formula & space group & theory & C$_{abs}$/V of a small sphere in water (400–700 nm) [μm²/μm³] & C$_{abs}$/V of a small sphere in water (700–1350 nm) [μm²/μm³] \\
\hline
MgIr$_{4}$Zn$_{2}$Ge & P4/mmm & r2SCAN & 16 & 8.9 \\
CaLa$_{2}$GaO & P4/mmm & r2SCAN & 23 & 5.7 \\
NbMn$_{2}$Ga$_{5}$ & I4/mmm & r2SCAN & 11 & 4.0 \\
RuIr$_{6}$Cu & P4/mmm & r2SCAN & 7.0 & 1.5 \\